DFT results

DFT (r2SCAN) run on SnC5 [P3m1] finished: formation energy = 1.18 eV atom⁻¹
DFT (r2SCAN) run on CsKH6PbO6 [R3, no. 146] finished: formation energy = -1.26 eV atom⁻¹
DFT-PBE run on Al3AsS3 [R3m, no. 160] (remark: doubtful: it includes the strain energy of another functional's geometry) finished: formation energy = -0.07 eV atom⁻¹
DFT (r2SCAN) run on Ge3N2P2 [Pm] (remark: doubtful: it includes the strain energy of another functional's geometry) finished: formation energy = 0.17 eV atom⁻¹